DFT results

H on O's site in a stack of amorphous HfO2 between Ti3AlC(001) electrodes, 1.8 Å from the electrode's outer plane at interface 1, at a site bonded to 1 Al + 2 Hf, 7.2×10¹³ per cm² by DFT-r2SCAN (remark: one site in one model; not checked against measurements) => defect formation energy, EF set by the metal electrode, μ from the total energies of the H2 and O2 molecules 5.36 eV